Compound	Space group	Case	Method	Remark	Density of states within about 0.4 eV of the Fermi energy [states/eV per atom]
La6As2P3Se	P-1	Si substituting for As, 1 in 6	LDA	doubtful: the average over energy may be far from the value at the Fermi level itself, and can even change the other way	0.215